Calculated properties

At the Meep, on r2SCAN+rVV10 with the gap of HSE06 level, Pb$_{10}$Hf$_3$Sn$_7$O$_{30}$ (space group R3) (gap: HSE06, wavelength: 193, period: 100, width: 27, height: 150) shows a WGP extinction ratio at 193 nm of 41.5 dB and a pass-axis transmittance of the wire grid at 193 nm of 35 %.
According to Meep, on r2SCAN+D4, Nb$_4$C$_3$Cl$_2$ (space group P$\bar{3}$m1) has a WGP extinction ratio at 193 nm of 29.9 dB and a pass-axis transmittance of the wire grid at 193 nm of 27 %.
At the Meep, on r2SCAN+rVV10 with the gap of HSE06 level, Sb2SiO5 (space group Cmc21) shows a WGP extinction ratio at 193 nm of 35.6 dB and a pass-axis transmittance of the wire grid at 193 nm of 27 %.
According to Meep, on r2SCAN+rVV10 with the gap of HSE06, Sn3TeS5 (space group P31m) has a WGP extinction ratio at 193 nm of 26.9 dB and a pass-axis transmittance of the wire grid at 193 nm of 32 %.
According to Meep, on r2SCAN with the gap of HSE06, BiScCl$_6$ (space group R3) (gap: HSE06, wavelength: 193, period: 100, width: 30, height: 200) has a WGP extinction ratio at 193 nm of 55.9 dB and a pass-axis transmittance of the wire grid at 193 nm of 19 %.
At the Meep, on r2SCAN level, Mo$_3$N$_4$ (space group P6$_3$/m) shows a WGP extinction ratio at 193 nm of 27.6 dB and a pass-axis transmittance of the wire grid at 193 nm of 28 %.
According to Meep, on r2SCAN with the gap of HSE06, InN (space group Pnma) has a WGP extinction ratio at 193 nm of 34.8 dB and a pass-axis transmittance of the wire grid at 193 nm of 29 %.
At the Meep, on r2SCAN with the gap of HSE06 level, ZnMnS$_2$ (space group I$\bar{4}$2d) shows a WGP extinction ratio at 193 nm of 47.4 dB and a pass-axis transmittance of the wire grid at 193 nm of 27 %.
At the Meep, on r2SCAN level, LaThSbS (space group R3m) (gap: HSE06, wavelength: 193, period: 100, width: 30, height: 150) shows a WGP extinction ratio at 193 nm of 25.9 dB and a pass-axis transmittance of the wire grid at 193 nm of 28 %.
According to Meep, on r2SCAN with the gap of HSE06, AlSnNbO$_6$ (space group P4$_2$nm) (gap: HSE06, wavelength: 193, period: 100, width: 30, height: 150) has a WGP extinction ratio at 193 nm of 26.1 dB and a pass-axis transmittance of the wire grid at 193 nm of 28 %.
According to Meep, on r2SCAN+rVV10 with the gap of HSE06, CdSnN2 (space group Pna21) has a WGP extinction ratio at 193 nm of 38.5 dB and a pass-axis transmittance of the wire grid at 193 nm of 29 %.
According to Meep, on r2SCAN+U with the gap of HSE06, CCTO (space group Im$\bar{3}$) has a WGP extinction ratio at 193 nm of 25.3 dB and a pass-axis transmittance of the wire grid at 193 nm of 28 %.